When NbRbS3 (#36) is calculated with G0W0 with spin-orbit coupling, the calculated band gap Eg is 1.63 eV.
When Mg2TeO4F2 (#12) is calculated with r²SCAN, the heat of formation is -2.41 eV/atom.
We ran r2SCAN+rVV10 on Al3Zn3Pt4Ca2 (#191) and found that its main component Vzz of the calcium EFG tensor is 4.78 10²¹ V/m², its EFG asymmetry parameter η at Ca is 0.00, its frequency of the highest ⁴³Ca NQR transition is 1.01 MHz and its quadrupole coupling constant CQ of ⁴³Ca is 4.72 MHz.
When PdLaNaO3 (#12) is calculated with r²SCAN, the net magnetization is 0.00 μB per atom.